First-principles data

Task: estimate the r²SCAN+rVV10 result for one HCl molecule on free-standing monolayer h-BN with a ten-atom hole (two fused rings) whose 8 rim atoms each carry one H (the relaxed defect's two sides differ, and one is called the upper, at the transition state for passing through).
Answer: pore widening as mean in-plane displacement of the nearest H atoms away from the guest 0.13 Å and pore widening as mean in-plane displacement of the nearest N atoms away from the guest 0.08 Å

Q: What does r²SCAN+rVV10 give for a shorted thin-film capacitor of wurtzite-structured Al0.67Sc0.33N(0001) with Ti-terminated TiN(111) as top and bottom electrodes (8 cation planes thick, ordered alloy with zigzag chains of the rarer cation, rock-salt TiN strained to fit the film, single domain, with In in place of all the outermost cations at its top interface, polarized away from the top interface, planes counted from the interface that the polarization points away from) (remark: not checked against measurements; the electrode is strained by up to 5.6%; an interface reacted)?
A: The average Bader charge of the cations in cation plane 1 is 0.56 e, the average Bader charge of the cations in cation plane 2 is 2.22 e, the average Bader charge of the cations in cation plane 3 is 2.23 e, the average Bader charge of the cations in cation plane 4 is 2.23 e, the average Bader charge of the cations in cation plane 5 is 2.23 e and the average Bader charge of the cations in cation plane 6 is 2.23 e.

Q: What does HSE06 band edges on the r²SCAN+rVV10 line-up give for a tetragonal P4mm BaTiO3(001) ferroelectric capacitor with Pt(001) electrodes under short-circuit boundary conditions (17 cation planes, BaO termination, platinum (fcc) strained to fit the film, abrupt single-domain model, lanthanum replacing every outermost cation at the top interface, polarization pointing away from the top) (remark: this method missed its lab check)?
A: The electron barrier Φe at the interface with negative bound polarization charge is 1.41 eV, the φBn at the interface where P points from the film into the electrode is 1.62 eV, the hole barrier height for polarization directed away from the interface is 1.93 eV and the p-type SBH (polarization into the interface) is 1.72 eV.

Q: What does harmonic transition-state theory on RPBE//rev-vdW-DF2 give for the reaction Co(acac)2* → Co(CH3C(O)CHC(CH2)O)(acac)* + H* on Co/Si-terminated CoSi(100) precovered with 6.4 Cl per nm² (1.56 nm² cell, acac: acetylacetonate) (remark: any barrier to entering the layer is left out; may be too fast, as any rise to the separated fragments isn't counted)?
A: The decadic logarithm of the reactive sticking coefficient at 300 °C in the absence of blocking by the layer is -31.7.

Q: What does r²SCAN give for interstitial Cl in Ni2Si (space group Pnma) (under 1 bar each of HCl and H2, if no compound forms) (remark: not checked against measurements; the small cell strains the interstitial, raising its energy)?
A: The log10 of the chlorine solubility (atoms per host atom) at 100 °C is -100.1, the log10 of the chlorine solubility (atoms per host atom) at 400 °C is -58.0 and the log10 of the chlorine solubility (atoms per host atom) at 800 °C is -38.3.

Task: estimate the GGA-PBEsol result for the band of the bend of SiH bonded to four Mo (the lower in wavenumber of 2 such; one mode per cell) at the reacting site before the step SiH2* → SiH* + H* (earlier: SiH4 dissociates at its bond to H, then the fragment gives H to the face) on clean (110) surface of molybdenum (cell area 1.1 nm²) (remark: not checked against measurements).
Answer: IR band intensity per simulation cell (electric field along the surface normal) 0.0 km/mol

Task: estimate the r²SCAN on HSE06 geometries result for La on Al's site next to Y on Al's site in α-Al2O3 (space group R-3c) (charge +2, spin 1, about C1 symmetry, nucleus: Y with 9 O at 2.03 to 2.83 Å, part of the defect, 6.12 Å from the atom with the most spin) (remark: the isotropic part lacks core polarization).
Answer: ⁸⁹Y isotropic hyperfine coupling constant 1.74 MHz and anisotropic ⁸⁹Y hyperfine parameter b (A∥ = a + 2b) -0.24 MHz

Q: What does harmonic transition-state theory on r²SCAN+rVV10//rev-vdW-DF2 give for the reaction Ni(acac)* → Ni* + acac* on Si-terminated NiSi2(111) (acac: acetylacetonate) (remark: the same calculation in rev-vdW-DF2 missed its lab check on barriers)?
A: The log₁₀ of the forward rate constant kf (s⁻¹) at 200 °C is 10.3, the log₁₀ of the forward rate constant kf (s⁻¹) at 300 °C is 10.8, the log₁₀ of the forward rate constant kf (s⁻¹) at 400 °C is 11.2 and the 300 °C reverse rate constant per site at unit coverages, log10(k/s⁻¹) is 10.8.

Task: estimate the r²SCAN result for an In atom (with a share of the trapped electrons; neighbours O at 2.12, 2.19 and 2.29 Å; nearest metal Zn at 2.90 Å; 3.8 Å from the defect) at interstitial H (charge -1; as a hydroxyl; nearest metals Zn at 2.3 Å, Zn at 2.5 Å, In at 2.8 Å, Zn at 3.3 Å and In at 3.3 Å) in amorphous indium zinc oxide with an atomic In:Zn ratio of 1:1 (remark: a learned potential made the glass; it may ionize in a larger cell; metals trap two of the electrons, and in HSE06 such forms are almost never as stable as charge +1).
Answer: excess s-electron population in the atomic sphere over that of the same atom in the absence of the defect 0.23

Q: What does optB88-vdW//rev-vdW-DF2 give for the H-elimination step cyclo[CH2CH2CH2CH2CH2]* → cyclo[CH2CH2CH2CH2CH]* + H* on an Ir(100) slab (remark: not checked against measurements)?
A: The energy change of the surface reaction, each species adsorbed on its own is -0.30 eV.

Task: estimate the r²SCAN with semicore states result for an O atom (bonded to 2 Ga and 1 Zn at 1.82 to 2.02 Å) in amorphous gallium zinc oxide with an atomic Ga:Zn ratio of 5:1 (pristine, quenched model 3) (remark: such values missed their lab check; a learned potential made the glass).
Answer: C_Q (e²qQ/h) of ¹⁷O 6.59 MHz

Task: estimate the HSE result for the chromium–gold complex (Cr_i–Au_Si) in Si (charge 0, spin 3/2, about C3v symmetry, nucleus: Si with 3 Si at 2.35 to 2.36 Å, 1 Au at 2.50 Å and 1 Cr at 2.69 Å, 2.69 Å from the atom with the most spin, mean of 3 alike) (remark: may be spin-contaminated; sensitive to the k-mesh; the isotropic part lacks core polarization).
Answer: isotropic hyperfine constant a(²⁹Si) 47.7 MHz and anisotropic part b of the silicon-29 hyperfine interaction (where A∥ = a + 2b) 7.47 MHz

Task: estimate the LAK on r²SCAN geometries result for wurtzite CdSe (P6₃mc) with an Cl-for-Se substitution of 6.25%, 1.1×10²¹ per cm³ (regular array of uncharged dopant atoms, r2SCAN+rVV10-optimized cell of the undoped host, spin-orbit effects omitted) (remark: not checked against measurements).
Answer: electron Fermi energy (EF − Ec) with the donors replaced by host atoms and their electrons compensated by jellium 1.422 eV

Q: What does rev-vdW-DF2 give for an ordered monolayer of the aminosilane C22H49NSi (O-H* + R-SiMe2(NMe2) → O-SiMe2R* + HNMe2, R = octadecyl) on hydroxylated m-HfO2(001), 7.6 bridging OH groups per nm² (2-molecule cell, 2.53 molecules/nm²) (remark: this kind of calculation missed its lab check; such changes were mostly too negative)?
A: The ΔΦ (vacuum level shift, no band bending) is -0.34 eV.

Q: What does LAK + Landauer transport give for the bcc Mo(110) / 4 atomic planes of CsCl-type NiAl(110) / bcc Mo(110) junction (listed from the bottom up, matched at 6:4:6 surface cells, strained by up to 3.1%, each crystal's close-packed rows turned from the last one's by 16° then 16°) (remark: the same calculation in r2SCAN missed its lab check on sharp joins of pure metals; an idealized interface)?
A: The RA product is 2.71 fΩ m², the average electron reflection coefficient is 74.6 % and the Landauer conductance per unit cross-sectional area is 0.2758 ×10¹⁵ S/m².

Task: estimate the PBEsol on HSE06 geometries result for As on N's site next to interstitial F in wurtzite GaN (space group P63mc) (charge 0, spin 1/2, about Cs symmetry, nucleus: Ga with 3 N at 1.90 to 1.92 Å and 1 As at 2.31 Å, 2.31 Å from the atom with the most spin) (remark: this charge is never the stable one; the isotropic part lacks core polarization).
Answer: isotropic hyperfine parameter a(⁶⁹Ga) 104 MHz and Ga-69 dipolar hyperfine constant A_dip (A∥ = A_iso + 2A_dip) 50.3 MHz

Q: What does PBEsol on r²SCAN geometries give for interstitial Y in amorphous Ta50Si20N30 (largest interstitial voids as initial sites, relaxed, arithmetic mean over sites) (remark: not checked against measurements; a learned potential made the glass; an estimate, as the glass settled further at some sites)?
A: The insertion energy relative to bulk Y is -0.70 eV.

Task: estimate the B2GP-PLYP-D3(BJ)//ωB97X-D3(BJ) result for the gas-phase dissociation RhCp(vtms)(CO) → Rh(vtms)(CO) + Cp (vtms: vinyltrimethylsilane) (remark: not checked against measurements).
Answer: BDE(0 K) 3.90 eV

Q: What does dielectric-dependent r²SCAN hybrid on r²SCAN geometries give for Fe on the Ga sublattice at the As-terminated core of the Frank partial dislocation of vacancy character in AsGa (space group F-43m) (1/3⟨111⟩ partial dislocation, line along ⟨110⟩, fault in the (111) plane, core configuration of lowest energy found, periodic images of the defect 16.0 Å apart along the line) (remark: the same calculation in r2SCAN missed its lab check in Si; includes the potential of a charged line, which depends on the cell)?
A: The segregation energy to the dislocation for charge state -1, sign chosen so that positive means attraction is 0.60 eV.

Task: estimate the r²SCAN result for a rhodium atom occupying a boron lattice site (RhB) in B2Nb (space group P6/mmm).
Answer: Bader charge on Rh -1.29 e, magnetic moment on the Rh atom 0 μB, V_rel 13.5 Å3 and shortest Rh-B interatomic distance 1.98 Å

Task: estimate the LAK on r²SCAN geometries result for an O atom (bonded to 3 In and 1 Ga at 1.90 to 2.52 Å) in amorphous indium gallium oxide with an atomic In:Ga ratio of 2:1 (pristine, quenched model 7) (remark: such values missed their lab check; a learned potential made the glass; the sign means little, as η is near 1).
Answer: C_Q (e²qQ/h) of ¹⁷O 3.00 MHz

Task: estimate the PBEsol ΔSCF on r²SCAN+rVV10 geometries result for an In atom (in CH4InO; bonded to O and C, and to 2 O of the surface) of the adsorbed product of the step O-InMe2* + H2O → O-InMe(OH)* + CH4 (earlier: InMe3 binds at O-H and loses Me as CH4) on hydroxylated bixbyite In2O3(111), with 3.4 bridging OH per nm² (coverage 0.56 per nm²) (remark: its lab check passed, but had no case like this; its calibration, in a metal, may not carry over; the product may have lower forms).
Answer: BE(In 3d5/2) relative to E_vac of the surface prior to adsorption (single-line experimental calibration) 449.21 eV

Q: What does rev-vdW-DF2//r²SCAN+rVV10 give for the reaction SbH3(g) → SbH2* + H* (dissociative adsorption; SbH2 goes to the Ga atom and H to the Sb atom) at two bonded surface atoms (bare Ga and bare Sb) on bare GaSb(110) surface (1.58 nm² surface cell) (remark: r2SCAN+rVV10 missed its lab check on barriers)?
A: The activation barrier relative to the adsorbed state is 0.72 eV, the apparent activation energy (TS relative to the separated reactants) is 0.24 eV and the activation energy for the back reaction is 0.55 eV.

Q: What does HSE06-D3(BJ) on r²SCAN+rVV10 geometries give for an antiparallel bilayer of GaSe-type AlSe on HfSe2 midway between AbC AccA and AbC BaaB stacking (stacking sequence read from the bottom up, capital letters denote anions, lattice-matched by strain) (remark: not checked against measurements; sensitive to the layer spacing, which this method didn't relax)?
A: The energy relative to AbC AccA stacking is 27.52 meV per unit cell.